Calculated properties

rMS-RPBEl run on Pt7Sc (Fm-3m, No. 225), Au_Pt (next to 10 Pt and 2 Sc), 1 in 28 finished: density of states within about 0.4 eV of the Fermi level = 0.928 states/eV per atom